Calculated properties

Task: estimate the DFT-r2SCAN result for CuAl$_2$SiBS$_7$ (No. 144).
Answer: in-plane strain for the best simple symmetry-conserving match to (111)-oriented GaAs 1.7 %